DFT results

The Au interstitial in GeAsSe in No. 52 was studied in r²SCAN+rVV10, where its Bader charge on Au for defect charge state q = +1 equals -0.08 e and its Bader charge on Au for defect charge state q = -1 equals 0.01 e.